Simulation summary

Compound	Space group	Case	Theory	Result
Ga4Sb2O9	Pbam	carriers: electrons	HSE06	smallest vertical energy difference, up to 5 eV, between the electron band and the next band near the conduction band edge in HSE06 0.84 eV
LuSc22MoSe24S24(010)	No. 1	-	r2SCAN	surface energy γ 0.35 J m-2
LiCuTe	No. 216	-	r2SCAN+rVV10	bulk modulus K 61 GPa
Ca17CuMo5ReO36	No. 1	-	r2SCAN	E_form -2.83 eV atom⁻¹